DFT results

amorphous SiO2 with 4.1 OH per nm², reaction O-H* + Ru(EtCp)2 → O-Ru(EtCp)* + EtCpH (Ru(EtCp)2 = bis(ethylcyclopentadienyl)ruthenium) at a full inhibitor layer of hexamethyldisilazane (bound by SiMe3(NHSiMe3) + H* → SiC3H9* + SiC3H11N; 2.8 per nm²), less one molecule per cell,, 1.45 nm² cell, gas at 10 Pa; transition-state theory on r²SCAN+rVV10 (remark: not checked against measurements; one patch of a glass that a learned potential made; the slab has a lower form; with estimated vibrations); lg(k_des/s⁻¹) for gaseous product desorption, T = 250 °C: 9.3
bare (110) face of tungsten, H2 adsorbed on a full inhibitor layer of trimethoxy(phenyl)silane (bound by SiPh(OMe)3 → SiC9H13O3* + ½ H2; 1.3 per nm²), 1.48 nm² cell; r²SCAN+rVV10 (remark: some of the layer's molecules broke further as it was packed); difference in cell dipole moment, after minus before adsorption (positive if its positive end points outward): -0.01 e Å; work function change upon adsorption: 0.02 eV; ZPE correction to E_ads: 0.06 eV; harmonic-limit adsorption entropy at 250 °C, 1 bar: -77 J/(mol K)
hydroxylated monoclinic HfO2(-111), with 2.3 terminal OH and 2.3 bridging OH per nm², reaction [C6H6N]* + Hf(NMe2)4 → NMe2* + [C6H6N]Hf(NMe2)3 (Hf(NMe2)4 = tetrakis(dimethylamido)hafnium) at a full inhibitor layer of aniline (bound by aniline + OH* → C6H6N* + H2O; 4.6 per nm²), 1.31 nm² cell, gas at 10 Pa; transition-state theory on HSE06-D3(BJ)//r²SCAN+rVV10 (remark: not checked against measurements; from a constrained structure, not a true saddle; with estimated vibrations); Arrhenius activation energy at 250 °C, relative to the adsorbed state: 7.82 eV; log10 of the first-order rate constant for reaction of the adsorbed species, in s⁻¹, at 250 °C: -68.8; base-10 logarithm of the reactive sticking coefficient, 250 °C: -82.3
clean TiN(100) surface, reaction [C6H5N]H* + WOCl4 → [C6H5N]WOCl3* + HCl at a full inhibitor layer of aniline (bound by aniline → C6H6N* + ½ H2; 4.5 per nm²), less one molecule per cell,, 1.78 nm² cell, gas at 10 Pa; transition-state theory on optB88-vdW//r²SCAN+rVV10 (remark: not checked against measurements; an upper limit; with estimated vibrations); base-10 logarithm of the per-site net rate in s⁻¹ at 250 °C, assuming no competing reactions: 4.1; base-10 logarithm of the per-site net rate in s⁻¹ at 400 °C, assuming no competing reactions: 4.0; base-10 logarithm of the per-site net rate in s⁻¹ at 550 °C, assuming no competing reactions: 4.0
bare (0001) face of ruthenium, (1-ethyl-1,4-cyclohexadiene)(ethylbenzene)ruthenium adsorbed on a full inhibitor layer of (dimethylamino)trimethylsilane (bound by SiMe3(NMe2) → SiC5H14N* + ½ H2; 1.9 per nm²), 1.57 nm² cell, gas at 10 Pa; transition-state theory on rev-vdW-DF2//r²SCAN+rVV10 (remark: not checked against measurements; with estimated vibrations); log10 of the equilibrium fractional coverage by the intact molecule at 250 °C, ignoring reactions: -9.7
bare (111) face of copper, reaction [C4H9S]* + SiH3(NSi2H6) → NSi2H6* + [C4H9S]SiH3 at a full inhibitor layer of butanethiol (bound by BuSH → C4H9S* + ½ H2; 6.1 per nm²), 1.48 nm² cell, gas at 10 Pa; transition-state theory on rev-vdW-DF2//r²SCAN+rVV10 (remark: not checked against measurements; a surface atom is drawn up, over an unknown barrier; from a constrained structure, not a true saddle; with estimated vibrations); log10 of the first-order rate constant for reaction of the adsorbed species, in s⁻¹, at 250 °C: -37.4
molybdenum (110) surface with an ordered (2×1) oxygen adlayer in three-fold hollows at half-monolayer coverage, reaction C4H9S* → C4H9* + S* at a full inhibitor layer of butanethiol (bound by BuSH → C4H9S* + ½ H2; 5.0 per nm²), 1.82 nm² cell; r²SCAN+rVV10 (remark: this method missed its lab check on layers' densities and losses); activation energy: 1.01 eV
amorphous Al2O3 with 7.2 OH per nm², MoCl5 adsorbed on a full inhibitor layer of phenylphosphonic acid (bound by PhPO3H2 + OH* → PC6H6O3* + H2O; 3.6 per nm²), less one molecule per cell,, 1.11 nm² cell, gas at 10 Pa; transition-state theory on r²SCAN+rVV10 (remark: not checked against measurements; one patch of a glass that a learned potential made; the reference layer relaxed to a lower form; the slab has a lower form; with estimated vibrations); log10 of the equilibrium fractional coverage by the intact molecule at 400 °C, ignoring reactions: -6.7
Cu2O(100) with 5.6 bridging OH per nm² (a model of copper's native oxide), carrying the product of CoCp(CO)2 → C7H4CoO2* + H* (by C-H scission), H2 adsorbed, 1.43 nm² cell, gas at 10 Pa; transition-state theory on rev-vdW-DF2//r²SCAN+rVV10 (remark: not checked against measurements; the precursor's own reaction is doubtful); log10 of the equilibrium fractional coverage by the intact molecule at 250 °C, ignoring reactions: -7.9